DFT results

Q: What does DFT-PBEsol give for Mo4Fe4GeSi3 in Pmn21?
A: The total magnetic moment per atom is 0.00 μB/atom.

Task: estimate the DFT-r2SCAN result for Fe₄CoPd₆Pt₇ in Amm2, No. 38.
Answer: total magnetic moment per atom 1.15 μB/atom

Task: estimate the DFT-r2SCAN result for Ti₂Si₅ in Pmma, No. 51.
Answer: total magnetic moment per atom 0.00 μB/atom

Q: What does DFT-r2SCAN give for MnCoIr2 in P4/mmm?
A: The total magnetic moment per atom is 0.25 μB/atom.